Zn diffusion along the Σ11 (113)[1-10] symmetric tilt grain boundary in fcc Cu / RPBE (remark: the same calculation in r2SCAN missed its lab check) / migration energy of the Zn–vacancy pair on Cu sites along [1-10] 0.32 eV / migration energy of the Zn–vacancy pair on Cu sites along [33-2] 0.75 eV / zinc interstitial or interstitialcy migration barrier in the [1-10] direction 0.56 eV / zinc interstitial or interstitialcy migration barrier in the [33-2] direction 0.57 eV